Calculated properties

* Si₄₆N₃₂C₂₆H₂₈ model of a-SiCN:H at 21 at% H, reaction Si-N + NH3 → Si-NH2 + H-N of one molecule with one Si-N bond, at one 1.84 Å bond picked for a low transition state, with the attacked Si bonded to 1 N and 3 C, and the leaving N to 3 Si at angles of 84° and 132° to the bond: r2SCAN+rVV10 (remark: not checked against measurements; the glass is a bond-switching model; this glass's gap and easiest reactions may be those of defects) energy of the unreacted molecule adjacent to the bond vs. the isolated molecule and guest-free glass -0.36 eV
* H-containing amorphous SiOCN (11 at.% H, simulated as Si₄₀O₄₀N₁₈C₁₀H₁₄), reaction Si-C + HF → Si-F + H-C of one molecule with one Si-C bond, at one 1.98 Å bond picked for a low product, with the attacked Si bonded to 3 O and 1 C, and the leaving C to 2 H and 2 Si at angles of 101°, 102° and 140° to the bond: PBE0-D3(BJ) on r2SCAN+rVV10 geometries (remark: not checked against measurements; the glass is a bond-switching model) energy of the unreacted molecule adjacent to the bond vs. the isolated molecule and guest-free glass -0.48 eV
* amorphous SiO₂ containing one OH for every six silicon atoms (simulated as Si₃₆O₇₅H₆), reaction Si-OH + H2O → Si-OH + H2O of one molecule with one Si-OH bond, at one 1.62 Å bond picked for a low product, with the attacked Si bonded to 4 O, and the leaving O to 1 H and 1 Si at an angle of 116° to the bond: rev-vdW-DF2 on r2SCAN+rVV10 geometries (remark: not checked against measurements; the glass is a bond-switching model) energy of the unreacted molecule adjacent to the bond vs. the isolated molecule and guest-free glass -0.03 eV
* organosilicate glass (SiCOH) with 25% of its bridges as Si-CH₂-Si (Si₃₂C₁₆O₄₈H₃₂ model), reaction Si-C + H2O → Si-OH + H-C of one molecule with one Si-C bond, at one 1.84 Å bond picked for a low transition state, with the attacked Si bonded to 2 O and 2 C, and the leaving C to 2 H and 2 Si at angles of 105°, 113° and 122° to the bond: rev-vdW-DF2 on r2SCAN+rVV10 geometries (remark: not checked against measurements; the glass is a bond-switching model) energy of the unreacted molecule adjacent to the bond vs. the isolated molecule and guest-free glass -0.38 eV
* Si₃₆N₂₂C₂₈H₅₄ model of a-SiCN:H at 39 at% H, reaction Si-H + HBr → Si-Br + H2 of one molecule with one Si-H bond, at one 1.5 Å bond picked for a low transition state, with the attacked Si bonded to 1 H, 1 N and 2 C, and the leaving H to 1 Si: rev-vdW-DF2 on r2SCAN+rVV10 geometries (remark: not checked against measurements; the glass is a bond-switching model) energy of the unreacted molecule adjacent to the bond vs. the isolated molecule and guest-free glass -0.35 eV
* organosilicate glass (SiCOH) in porous form (methyl:Si = 2:3, cell formula Si₂₇C₁₈O₄₅H₅₄), reaction Si-O + HCl → Si-Cl + H-O of one molecule with one Si-O bond, at one 1.64 Å bond picked for a low transition state, with the attacked Si bonded to 3 O and 1 C, and the leaving O to 2 Si at an angle of 133° to the bond: r2SCAN on r2SCAN+rVV10 geometries (remark: not checked against measurements; the glass is a bond-switching model) energy of the unreacted molecule adjacent to the bond vs. the isolated molecule and guest-free glass -0.26 eV
* 7 at.% F-doped silica glass (SiOF) modeled as Si₃₆F₈O₆₈, reaction Si-O + NH3 → Si-NH2 + H-O of one molecule with one Si-O bond, at one 1.62 Å bond picked as typical, with the attacked Si bonded to 4 O, and the leaving O to 2 Si at an angle of 150° to the bond: r2SCAN+rVV10 (remark: not checked against measurements; the glass is a bond-switching model) energy of the unreacted molecule adjacent to the bond vs. the isolated molecule and guest-free glass -0.41 eV
* compacted amorphous SiO₂, reaction Si-O + H2O → Si-OH + H-O of one molecule with one Si-O bond, at one 1.62 Å bond picked as typical, with the attacked Si bonded to 4 O, and the leaving O to 2 Si at an angle of 137° to the bond: PBE0-D3(BJ) on r2SCAN+rVV10 geometries (remark: not checked against measurements; the glass is a bond-switching model; other bonds change too) energy of the unreacted molecule adjacent to the bond vs. the isolated molecule and guest-free glass -0.35 eV
* BPSG with an atomic ratio B:P:Si = 3:2:14 (modeled as Si₂₈B₆P₄O₇₅), reaction P-O + H2 → P-H + H-O of one molecule with one P-O bond, at one 1.56 Å bond picked as typical, with the attacked P bonded to 4 O, and the leaving O to 1 P and 1 Si at an angle of 147° to the bond: r2SCAN+rVV10 (remark: not checked against measurements; the glass is a bond-switching model) energy of the unreacted molecule adjacent to the bond vs. the isolated molecule and guest-free glass -0.12 eV
* amorphous SiBCN with 8% H (modelled as Si28B24N54C8H10), reaction Si-N + NH3 → Si-NH2 + H-N of one molecule with one Si-N bond, at one 1.75 Å bond picked as typical, with the attacked Si bonded to 4 N, and the leaving N to 3 Si at angles of 99° and 125° to the bond: PBE0-D3(BJ) on r2SCAN+rVV10 geometries (remark: not checked against measurements; the glass is a bond-switching model; this glass's gap and easiest reactions may be those of defects) energy of the unreacted molecule adjacent to the bond vs. the isolated molecule and guest-free glass -0.62 eV
* a-SiC:H (42 at.% H, Si₄₀C₄₄H₆₀), reaction Si-H + H2O → Si-OH + H2 of one molecule with one Si-H bond, at one 1.48 Å bond picked as typical, with the attacked Si bonded to H at 1.48, C at 1.92, C at 1.93 and C at 2.03 Å, and the leaving H to 1 Si: PBE0-D3(BJ) on r2SCAN+rVV10 geometries (remark: not checked against measurements; the glass is a bond-switching model) energy of the unreacted molecule adjacent to the bond vs. the isolated molecule and guest-free glass -0.15 eV
* Si₂N₂O in non-crystalline form, reaction Si-O + H2O → Si-OH + H-O of one molecule with one Si-O bond, at one 1.67 Å bond picked for a low product, with the attacked Si bonded to 2 O and 2 N, and the leaving O to 2 Si at an angle of 89° to the bond: r2SCAN+rVV10 (remark: not checked against measurements; a learned potential made the glass) energy of the unreacted molecule adjacent to the bond vs. the isolated molecule and guest-free glass 0.02 eV
* low-k organosilicate glass (SiCOH) with a 1:1 CH3:Si ratio (Si₂₂C₂₂O₃₃H₆₆ supercell), reaction Si-CH3 + HF → Si-F + CH4 of one molecule with one Si-CH3 bond, at one 1.84 Å bond picked as typical, with the attacked Si bonded to 3 O and 1 C, and the leaving C to 3 H and 1 Si at angles of 110°, 111° and 112° to the bond: rev-vdW-DF2 on r2SCAN+rVV10 geometries (remark: not checked against measurements; the glass is a bond-switching model) energy of the unreacted molecule adjacent to the bond vs. the isolated molecule and guest-free glass -0.47 eV
* a-Si:H (10% H, H₁₂Si₁₀₈ cell), reaction Si-H + H2 → Si-H + H2 of one molecule with one Si-H bond, at one 1.49 Å bond picked for a low transition state, with the attacked Si bonded to 2 H and 2 Si, and the leaving H to 1 Si: rev-vdW-DF2 on r2SCAN+rVV10 geometries (remark: not checked against measurements; a learned potential made the glass; some cells of the glass have a lower form) energy of the unreacted molecule adjacent to the bond vs. the isolated molecule and guest-free glass -0.17 eV
* hydrogenated amorphous silicon nitride (SiN:H) with 20% H (modelled as Si44N62H26), reaction Si-H + HF → Si-F + H2 of one molecule with one Si-H bond, at one 1.48 Å bond picked for a low transition state, with the attacked Si bonded to H at 1.48, N at 1.69, N at 1.72 and N at 1.78 Å, and the leaving H to 1 Si: rev-vdW-DF2 on r2SCAN+rVV10 geometries (remark: not checked against measurements; the glass is a bond-switching model) energy of the unreacted molecule adjacent to the bond vs. the isolated molecule and guest-free glass -0.83 eV
* Ta₃N₅ in non-crystalline form, reaction Ta-N + H2O → Ta-OH + H-N of one molecule with one Ta-N bond, at one 2.09 Å bond picked as typical, with the attacked Ta bonded to 5 N, and the leaving N to 4 Ta at angles of 97°, 99° and 148° to the bond: r2SCAN on r2SCAN+rVV10 geometries (remark: not checked against measurements; a learned potential made the glass; other bonds change too; the search is unsure in glasses with a metal) energy of the unreacted molecule adjacent to the bond vs. the isolated molecule and guest-free glass -0.28 eV
* amorphous As2Se3, reaction As-Se + H2O → As-OH + H-Se of one molecule with one As-Se bond, at one 2.5 Å bond picked as typical, with the attacked As bonded to 3 Se, and the leaving Se to 2 As at an angle of 88° to the bond: r2SCAN on r2SCAN+rVV10 geometries (remark: not checked against measurements; a learned potential made the glass) energy of the unreacted molecule adjacent to the bond vs. the isolated molecule and guest-free glass 0.23 eV
* Al₂SiO₅ in non-crystalline form, reaction Al-O + H2O → Al-OH + H-O of one molecule with one Al-O bond, at one 1.92 Å bond picked for a low transition state, with the attacked Al bonded to 5 O, and the leaving O to 3 Al at angles of 124° and 127° to the bond: rev-vdW-DF2 on r2SCAN+rVV10 geometries (remark: not checked against measurements; a learned potential made the glass; the search is unsure in glasses with a metal) energy of the unreacted molecule adjacent to the bond vs. the isolated molecule and guest-free glass -1.60 eV